| formula | system | theory | remark | change in ionization potential relative to the bare film (from the bulk VBM, averaged over both surfaces) [eV] |
|---|---|---|---|---|
| unsupported (110) thin film of I41/amd anatase TiO2 with a thickness of 12 metal-atom layers | HF uptake: 1 per 25 Å² per face | one-shot HSE06 on r²SCAN+rVV10 orbitals and geometries | not checked against measurements; sensitive to the arrangement of H | 1.92 |
| free-standing (101) slab of polar orthorhombic (Pca21) HfO2 with 8 cation layers | polar c axis, +1.5% in-plane biaxial strain, 1 OH⁻ on the P+ face and 1 H⁺ on the P− face per 37 Å² | HSE06 on r²SCAN+rVV10 geometries | not checked against measurements; the bare film is only metastable; sensitive to the arrangement of H | 0.25 |
| free-standing (101) slab of polar orthorhombic (Pca21) Hf0.5Zr0.5O2 with 8 cation layers | spontaneous polarization along c, Hf/Zr/Hf/Zr plane sequence, 2 H2O/37 Å² adsorbed on each face, 1 H⁺/37 Å² shifted from the + face to the − face | r²SCAN+rVV10 | not checked against measurements; the bare film is only metastable; sensitive to the arrangement of H | -0.51 |
| a free-standing (101) film of 8 cation layers cut from polar orthorhombic (Pca21) ZrO2 | polar axis c, with 1 × (O added as a peroxide) on each face per 37 Å² cell | HSE06 on r²SCAN+rVV10 geometries | not checked against measurements; the bare film is only metastable; it may have no barrier to the lower form; only metastable | 0.53 |